rev-vdW-DF2 run on surface reaction C5H5* + O* → cyclo[CCHCHCHCH]* + OH* over Ru(10-11) (remark: this method missed its lab check) finished: transition-state energy relative to the separately adsorbed reactants = 1.48 eV
optB88-vdW//rev-vdW-DF2 run on MoO(OH)Br₂* + H* → MoOBr₂* + H₂O* on Mo(111) (remark: the same calculation in rev-vdW-DF2 missed its lab check; the barrier may be far too high, as the path may not begin at the reactant's lowest pose; only an estimate, as no saddle converged; further bonds break past the saddle) finished: transition-state energy relative to the separately adsorbed reactants = 1.28 eV
r2SCAN+rVV10//rev-vdW-DF2 run on reaction RhCp(CO)2* + O* → Rh(cyclo[CCHCHCHCH])(CO)2* + OH* on Rh(111) precovered with 5.1 O per nm², cell cross-section 1.57 nm^2 (remark: the same calculation in rev-vdW-DF2 missed its lab check on clean surfaces' barriers; the slab's lower magnetic state isn't used) finished: transition-state energy relative to the separately adsorbed reactants = 1.67 eV
optB88-vdW//rev-vdW-DF2 run on reaction of Ir(CH₂CHCH₂)* with H* forming Ir* and CH₃CHCH₂* on Ir(111) (remark: the same calculation in rev-vdW-DF2 missed its lab check; the saddle is only one stage's, and another may be higher; DFT didn't follow the whole path) finished: transition-state energy relative to the separately adsorbed reactants = 1.55 eV